## Ca2AuO2Cl [R-3m]
LDA results
remark: without LO-TO splitting
ω_max(Γ): 627 cm^-1

## Ba2AgHg4Sb3 (barium silver mercury antimonide) [P-4m2]
r²SCAN results
E_f: -0.44 eV per atom

## wurtzite ZnS [P63mc], started as wurtzite
TPSS results
remark: doubtful: it includes the strain energy of another functional's geometry
total-energy difference E − E_P63mc: 0.42 meV per atom

## Cu2ZnSiSe4 [Pmn21]
r²SCAN results
atomic volume: 21.1 Å3/atom

## titanium nitride [F-43m]
RPA@PBEsol results
remark: doubtful: it includes the strain energy of another functional's geometry
energy relative to the WC-type phase: 32.84 meV per atom

## xenon [Im-3m], at a pressure of 1.5 GPa
HSE06+D3 results
atomic volume: 52.1 Å3/atom

## intermetallic Nb2FeIr3 [Cmmm]
PET-OMat-S (machine-learned potential) results
lowest optical phonon frequency at Γ (imaginary shown as negative): 72.62 cm^-1

## TaPtS2Se2 [Cm]
BEEF-vdW results
average DOS within approximately ±0.2 eV of the Fermi level: 0.575 states/eV per atom

## Ag5PdAl9 [R3], +1.2% biaxial strain in the (10-10) plane
r²SCAN results
lattice parameter c: 16.09 Å
calculated density: 5.616 g cm⁻³
mean nearest-neighbour (NN) spacing: 2.571 Å
minimum first-shell distance around Ag: 2.570 Å
distance from Ag to its farthest first-shell neighbor: 3.169 Å
strain perpendicular to the (10-10) plane: -1.049 %

## ZrNb2MoC4 [R-3m]
PET-OMAD-S (machine-learned potential) results
E_f: -0.55 eV per atom

## PbMgPF [P4/nmm], using the BaMgPF cell parameters
r²SCAN+rVV10 results
mean nearest-neighbour (NN) spacing: 2.610 Å
average Pb-site bond length (4 nearest neighbors): 2.598 Å

## Hf2CAs [P63/mmc], (0001)-plane biaxial strain: -1%
HSE06 results
calculated VBM–CBM gap: 0.00 eV

## V4ZnC2As [P-6m2], uniaxially strained by +1.5% along [11-20]
r²SCAN results
atomic volume: 11.9 Å3/atom

## TiNi5As (titanium nickel arsenide) [P4/mmm]
r²SCAN results
atomic volume: 12.3 Å3/atom

## Rh4Ni3PtGe4 (rhodium nickel platinum germanide) [P-43m], at a pressure of 6 GPa
r²SCAN+SOC results
atomic volume: 14.3 Å3/atom

## intermetallic CaZn [Pm-3m]
LAK results
calculated VBM–CBM gap: 0.00 eV